formula	system	functional	remark	result
SiCl4 adsorbed on the hydroxylated monoclinic HfO2 (-111) surface (2.3 terminal OH/nm² and 2.3 bridging OH/nm²)	0.76 intact molecules per nm²	HSE06-D3//r2SCAN+rVV10	not checked against measurements; at best metastable, as a reacted form is lower in r2SCAN+rVV10	Ead (negative values indicate attraction to the surface) -1.50 eV
atomic N adsorbed on amorphous SiO2 with 4.1 OH per nm²	coverage 0.69 per nm²	rev-vdW-DF2//r2SCAN+rVV10	the same calculation in r2SCAN+rVV10 missed its lab check; one small patch, and a learned potential made the glass; the surface is metastable, as it has a lower form; a bond of the surface opens	Ead (negative values indicate attraction to the surface) -1.55 eV; adsorption energy with respect to 1/2 N2(g) 3.61 eV
tBuNH2 adsorbed on Si(100)-(2×1), with one OH and one H on each dimer, and every OH on the same side of the row	0.85 intact molecules per nm²	ωB97M-V//r2SCAN+rVV10	not checked against measurements	Ead (negative values indicate attraction to the surface) -0.85 eV